Calculated properties

Compound	Space group	System	Method	WF [eV]
(110) Ta₂NbMo₃ surface	P4/mmm	9.0 Å film	r2SCAN+SOC	4.59